First-principles data

r2SCAN predicts that the neutral Zn vacancy (V_{Zn}) in trigonal Mg2HgZnTe4 [P3m1] (periodic cell with 32 atoms) (remark: doubtful: the moment doesn't fit the electron count, so bands are partly filled on this k-mesh) has a total spin moment ms of the cell of 1.79 μ_B and a largest local magnetic moment (spin contribution) of 0.296 μ_B.

r2SCAN gives orthorhombic CdZn2STeSe [I2_12_12_1] a V/N of 22.9 Å³/atom.

LDA gives trigonal CaZnIn [P31m] a DOS within ~0.4 eV of EF of 0.584 states/eV per atom.

r2SCAN gives monoclinic TiGe3O8 [P2/m] a lattice parameter a of 4.466 angstrom, a lattice parameter b of 2.883 angstrom and a c lattice constant of 8.940 angstrom.

HSE06 predicts that tetragonal Sc3CoIn2 (110) [P4/mmm] (film thickness 6.7 Å) (remark: doubtful) has a work function φ of 3.97 eV.

r2SCAN gives a neutral V vacancy in VFe2Pt9 [P4/mmm] (48-atom cell) a mean outward displacement of first-shell atoms from the defect site of -0.005 angstrom and a maximum host-atom displacement Δr_max of 0.049 angstrom.

HSE06 predicts that a substitutional Cd impurity at the Mg site (Cd_{Mg}) in tetragonal Mg4CuGa [I422] (1 out of 16) (remark: doubtful: it includes the strain energy of another functional's geometry) has an energy of substitution of 0.04 eV.

PBEsol predicts that triclinic La4Y2PSb5 [P-1] has a DOS within ~0.4 eV of EF of 0.218 states/eV per atom and a mixing energy relative to La6PSb5 and Y6PSb5 in the C2/m structure of 11.84 meV/atom.

HSE06 predicts that β-CsBiS2 has a separation of the closest pair of atoms of 2.519 angstrom.

r2SCAN+rVV10+SOC gives rhombohedral MgPb3S4 (11-20) [R-3m] (film thickness 10.1 Å) (remark: doubtful: it includes the strain energy of another functional's geometry) a surface energy of 0.58 J/m².

PBEsol+DMFT gives cubic Co3Si [Fm-3m] a largest long-lived d-shell local moment in the paramagnetic state of 1.594 μ_B and a largest unscreened (instantaneous) d-shell local moment of 1.842 μ_B.

PBEsol gives monoclinic PdNi4 (100) [C2/m] (film thickness 10.8 Å) a DOS within ~0.2 eV of EF of 1.674 states/eV per atom, a spin polarization near the Fermi level of -77.45 % and a largest local magnetic moment (spin contribution) of 0.761 μ_B.